formula & space group & system & theory & work function [eV] \\
\hline
Y2PtAl & P4/mmm & (110) surface, 7.5 Å film & r2SCAN+D3(BJ)+SOC & 3.6 \\